DFT results

Within r2SCAN+rVV10, Y4SiBr6 (Pbam) is found to have a mean Bader basin volume V_Bader of Y of 16.2 Å3, a mean Bader basin volume V_Bader of Si of 33.7 Å3 and a mean Bader basin volume V_Bader of Br of 37.9 Å3. Within r2SCAN+U, Sr7Mn4O15 (P2_1/c) is found to have a mean Bader basin volume V_Bader of Sr of 16.3 Å3, a mean Bader basin volume V_Bader of Mn of 6.5 Å3 and a mean Bader basin volume V_Bader of O of 13.4 Å3. Within DFT-r2SCAN, HfTi2PdN (P4/mmm) is found to have a mean Bader basin volume V_Bader of Hf of 13.6 Å3, a mean Bader basin volume V_Bader of Ti of 10.7 Å3, a mean Bader basin volume V_Bader of Pd of 27.0 Å3 and a mean Bader basin volume V_Bader of N of 11.4 Å3. Within r2SCAN+rVV10, MgSe2O6F2 (P-3) is found to have a mean Bader basin volume V_Bader of Mg of 4.6 Å3, a mean Bader basin volume V_Bader of Se of 8.3 Å3, a mean Bader basin volume V_Bader of O of 16.2 Å3 and a mean Bader basin volume V_Bader of F of 15.7 Å3. Within r2SCAN+U, K2NaFeF6 (Fm-3m) is found to have a mean Bader basin volume V_Bader of K of 19.0 Å3, a mean Bader basin volume V_Bader of Na of 7.3 Å3, a mean Bader basin volume V_Bader of Fe of 7.0 Å3 and a mean Bader basin volume V_Bader of F of 15.0 Å3. Within DFT-r2SCAN, Sr2ScNi9 (R-3m) is found to have a mean Bader basin volume V_Bader of Sr of 16.0 Å3, a mean Bader basin volume V_Bader of Sc of 11.4 Å3 and a mean Bader basin volume V_Bader of Ni of 14.5 Å3. Within r2SCAN+U+rVV10, KFeH4P4O14 (P-1) is found to have a mean Bader basin volume V_Bader of K of 19.9 Å3, a mean Bader basin volume V_Bader of Fe of 7.3 Å3, a mean Bader basin volume V_Bader of H of 1.2 Å3, a mean Bader basin volume V_Bader of P of 2.8 Å3 and a mean Bader basin volume V_Bader of O of 15.9 Å3. Within r2SCAN+rVV10, Mg2GeTe4 (Pnma) is found to have a mean Bader basin volume V_Bader of Mg of 6.8 Å3, a mean Bader basin volume V_Bader of Ge of 20.3 Å3 and a mean Bader basin volume V_Bader of Te of 44.5 Å3. SrCo2O4 (P2_1/m) was studied in r2SCAN+U, where its mean Bader basin volume V_Bader of Sr equals 16.4 Å3, its mean Bader basin volume V_Bader of Co equals 7.2 Å3 and its mean Bader basin volume V_Bader of O equals 11.6 Å3. Within DFT-r2SCAN, Sc2Pd3Cu2 (C2/m) is found to have a mean Bader basin volume V_Bader of Sc of 10.3 Å3, a mean Bader basin volume V_Bader of Pd of 18.7 Å3 and a mean Bader basin volume V_Bader of Cu of 15.6 Å3. Within r2SCAN+rVV10, CsNaHgSe (P4/nmm) is found to have a mean Bader basin volume V_Bader of Cs of 37.3 Å3, a mean Bader basin volume V_Bader of Na of 9.9 Å3, a mean Bader basin volume V_Bader of Hg of 39.0 Å3 and a mean Bader basin volume V_Bader of Se of 48.3 Å3. PtAlO2 (P63/mmc) was studied in DFT-r2SCAN, where its mean Bader basin volume V_Bader of Pt equals 16.6 Å3, its mean Bader basin volume V_Bader of Al equals 3.1 Å3 and its mean Bader basin volume V_Bader of O equals 10.9 Å3.